Simulation summary

At the PBE0 level, CaAlGeO₄F in #15 shows a calculated energy gap of 6.92 eV. According to optPBE-vdW, a (100)-oriented Pt₄Au surface in #87 (9.4 Å thick) has a density of states within about 0.2 eV of the Fermi energy of 1.659 states/eV per atom. According to PET-OMat-S+D3(BJ) (machine-learned potential), Al₄Se₃S₃ in #8 has a ΔEf of -0.98 eV per atom. At the hybrid DFT (HSE06) level, YNi4Ga2Al in R-3m shows a calculated energy gap of 0.00 eV. According to MACE-MPA-0 (machine-learned potential), MoRu3Al2 in Cmmm has a ΔEf of -0.49 eV per atom. At the DFT (r2SCAN) level, La2NiGa10 in I4/mmm shows a density of states within about 0.4 eV of the Fermi energy of 0.255 states/eV per atom. According to DFT (PBEsol), a (101̄0)-oriented MgHf₂Pt₄Zn surface in #166 (6.5 Å thick) has a γ_surf of 1.76 J m⁻². At the DFT (r2SCAN) level, the (10-10) surface of NiAs-type BaO in P63/mmc (6.5 Å film) shows a γ_surf of 0.64 J m⁻².